Simulation summary

1. orthorhombic Ir2Si(100)/orthorhombic BaTiO3(100) interface: r²SCAN+rVV10 shortest nearest-neighbour distance across the interface 2.03 Å, potential step due to the interface dipole 0.0378 eV